Calculations on AuK$_{2}$Sb (Cmcm) with r2SCAN meta-GGA yield a density of 4.83 g/cm³ and an energy above competing phases of -43 meV/atom.
With r2SCAN+D4, we obtain for Cl$_{11}$N$_{4}$P$_{5}$ (P1) a volume of 25.0 Å³ per atom.
With r2SCAN+U, we obtain for NaMn2F6 (P42nm) a net moment of 0.00 μB per atom.
With r2SCAN meta-GGA, we obtain for FeMoF6 (R-3) a calculated band gap of 0.54 eV.
Calculations on LiPO3 (P-1) with HSE06 hybrid DFT yield a calculated band gap of 7.72 eV.
Calculations on Cl$_{2}$LiTl (I4/mcm) with r2SCAN+rVV10 yield an energy of formation of -1.63 eV per atom.
With r2SCAN+U+rVV10, we obtain for MnGe3O7 (R-3) a volume of 11.2 Å³ per atom.
With r2SCAN meta-GGA, we obtain for Cs$_{2}$CuF$_{6}$Hg (I4/mmm) (remark: the magnetic order is undecided) a net moment of 0.10 μB per atom.
Calculations on BiBr$_{2}$CuS (Cmcm) with HSE06 hybrid DFT yield a calculated least direct gap of 1.20 eV.
Calculations on Cl$_{7}$Mn$_{2}$Mo (P1) with HSE06 hybrid DFT yield a band gap by HSE06 of 3.24 eV.
With HSE06 hybrid DFT, we obtain for BiF$_{6}$NaRb$_{2}$ (Fm$\bar{3}$m) a calculated band gap of 6.43 eV.
With DFT (PBE), we obtain for double perovskite Ba2MnWO6 (Fm-3m) an energy of formation of -2.45 eV per atom.